compound	space group	system	theory	result
BaVSe3	P21/m, monoclinic	-	r2SCAN+rVV10	spin splitting between the valence band edges 0.13 eV; energy separation between the spin-up and spin-down conduction band minima 0.49 eV
YCo2Si	Cmcm, orthorhombic	-	r2SCAN	log-log slope of magnetic moment versus volume 2.66; bulk modulus B 133 GPa
ZrFe2P2	P-3m1, trigonal	-	r2SCAN	principal component of the electric field gradient at the phosphorus site 1.40 ×10²¹ V/m²; (Vxx − Vyy)/Vzz at the P site 0.28
RbPSe6	Pca21, orthorhombic	-	r2SCAN+rVV10	hole effective mass along b 1.4 m₀; mh* (∥ a) 6.1 m₀; hole effective mass along c 7.6 m₀
IrPdCuSn	F-43m, cubic	-	r2SCAN	occupation n_5d per Ir atom 8.3; EF-referenced center of mass of the occupied Ir 5d partial DOS -2.79 eV; occupation n_4d per Pd atom 9.4; EF-referenced center of mass of the occupied Pd 4d partial DOS -3.59 eV; occupation n_3d per Cu atom 9.8; EF-referenced center of mass of the occupied Cu 3d partial DOS -2.67 eV
Mg2SbN	R-3m, rhombohedral	-	r2SCAN	reflectivity at 450 nm 45 %; reflectivity at 550 nm 53 %; reflectivity at 633 nm 47 %; reflectivity at 650 nm 44 %
ordered Hg0.5Cd0.5Se	Cm, monoclinic	-	r2SCAN+rVV10	electron effective mass 0.03 m₀
LaAu2Sn	Fm-3m, cubic	-	r2SCAN	formation energy -0.7 eV per atom
CsTl3Se2	C2/m	-	r2SCAN+rVV10	average volume per atom 35 Å^3/atom
Li2BeSiTe4	I-4, tetragonal	-	r2SCAN+rVV10 shifted to the HSE06 gap	calculated absorption onset relative to the band gap 0.72 eV; optical absorption edge at 10 μm⁻¹ (direct transitions only) 2.98 eV; α at 589 nm (direct transitions only) 0.00 per μm; ideal solar cell efficiency for a 0.5 μm thick absorber with direct absorption only 4.7 %
Ce3In	Pm-3m, cubic	-	r2SCAN	ρ 7.57 g/cm3
Na2SnSiO4(CO3)	P21/m, monoclinic	-	HSE06	calculated energy band gap 5.2 eV
Ba2AgIn4Ga3	P-4m2, tetragonal	-	r2SCAN	bare conduction-electron plasma energy Ep 3.87 eV; lowest principal unscreened plasma frequency 2.74 eV; lowest plasmon frequency 10.94 eV; localised surface plasmon Q factor (−ε1/ε2) for 633 nm light 0.23; solar-weighted absorptance of an optically thick sample 39 %; luminous transmittance of a 10 nm thick film 20 %
EuIn2Sn	P4/mmm, tetragonal	-	r2SCAN	average volume per atom 26 Å^3/atom
PdPt3Ag2	P-3m1, trigonal	-	r2SCAN	σ_abs/V for a small spherical nanoparticle in water at λ = 400–700 nm 18 μm²/μm³; σ_abs/V for a small spherical nanoparticle in water at λ = 700–1350 nm 3.2 μm²/μm³
NpRh3	Pm-3m, cubic	Mössbauer hyperfine parameters of 237Np	r2SCAN	Np Mössbauer shift δ (w.r.t. NpAl2) -32 mm/s
YZrIr	Pnma, orthorhombic	-	r2SCAN	average volume per atom 22 Å^3/atom
TbPdGa	Pnma, orthorhombic	-	r2SCAN	B0 103 GPa
CdAtBr	P21/m, monoclinic	-	r2SCAN+rVV10	in-plane effective electron mass m*e,∥ 0.21 m₀; conduction-band density-of-states effective mass 0.22 m₀; NC (300 K) 2.5e+18 cm⁻³; gap to the next-higher conduction band 0.73 eV; valence-band hole effective mass 0.60 m₀; in-plane hole effective mass 0.46 m₀
Na2Np2O7 (sodium dineptunate)	P21/c, monoclinic	-	r2SCAN	hole effective mass along c 14 m₀
Y2MgCrO6	P-1, triclinic	-	r2SCAN+U	principal component of the electric field gradient at the chromium site -9.41 ×10²¹ V/m²; (Vxx − Vyy)/Vzz at the Cr site 0.15; unsigned quadrupole coupling constant (QCC) of Cr 34.1 MHz; highest zero-field quadrupole resonance frequency of the Cr nuclei 17.1 MHz
MgPd2Al	Fm-3m, cubic	-	r2SCAN	ε″ (interband, 0.5 eV) 4.3; ε″ (interband, 0.75 eV) 2.3; ε″ (interband, 1 eV) 1.4; ε″ (interband, 1.25 eV) 1.1; ε″ (interband, 1.5 eV) 0.97; ε″ (interband, 2 eV) 2.7
K2EuGeSe5	P21/c, monoclinic	-	r2SCAN+rVV10	C44 10.9 GPa; C55 16.6 GPa; C66 11.6 GPa; C15 0.3 GPa; C25 -3.7 GPa; C35 3.0 GPa
C20H14ClNO3	P-1, triclinic	-	r2SCAN+rVV10	energy separation ΔE to the next valence band 0.02 eV
NiPd2AuAl4	R-3m, rhombohedral	-	r2SCAN	perceptual lightness L* 73; redness (a*) -5; CIELAB b* -6; chroma C* 8
rock-salt PaAs	-	-	r2SCAN	average Bader volume of Pa 22.0 Å³; average Bader volume of As 26.3 Å³
EuSe2O5	P-1, triclinic	-	r2SCAN	formation energy -1.6 eV per atom
LaAg5Se4	Immm, orthorhombic	-	r2SCAN	Ag 4d PDOS at EF (states/eV/Ag atom) 0.002; La 5d PDOS at EF (states/eV/La atom) 0.00; La 4f PDOS at EF (states/eV/La atom) 0.00; Se 4p PDOS at EF (states/eV/Se atom) 0.005
Rh2MoAl	P4/mmm	-	r2SCAN	shear modulus 147 GPa; modulus of elasticity 370 GPa; Poisson coefficient 0.26; ρ 9.86 g/cm3; bulk modulus B 252 GPa; universal anisotropy factor AU 0.29
glaserite-type K3ErV2O8	P-3m1, trigonal	-	r2SCAN	valence-band hole effective mass within the ab plane 3.2 m₀; hole effective mass along c 3.5 m₀
Bi2Te2Se	P21/m	-	r2SCAN+rVV10	dNN(Bi–Se) 2.82 Å; dNN(Bi–Te) 3.02 Å
Cs4BeSb2	R-3m	-	r2SCAN+rVV10	valence-band hole effective mass within the ab plane 2.0 m₀; hole effective mass along c 1.5 m₀